Computed values

## BiScS₃ in No. 11, (1 0 1̄) surface
r2SCAN+rVV10 results
remark: on (10−1), with the saddle 0.26 eV below the gas
activation barrier Ea for dissociating gaseous H₂S on the surface with the exchange-correlation functional employed: 0.00 eV